DFT results

Q: What does DD-PBE0 on HSE06 geometries give for Ca on Al's site next to Zn on Al's site in wurtzite AlN (P63mc) (charge +1, spin 3/2, about Cs symmetry, nucleus: Al with 4 N at 1.86 to 1.90 Å, 1.9 Å from the atom with the most spin, mean of 2 alike, the lower in isotropic coupling's size of 2 such) (remark: a state with opposed spins is lower; the ground state is unsure; the isotropic part lacks core polarization)?
A: The ²⁷Al Fermi contact coupling A<sub>iso</sub> is -9.15 MHz and the ²⁷Al anisotropic hyperfine constant b (A∥ = a + 2b) is 0.31 MHz.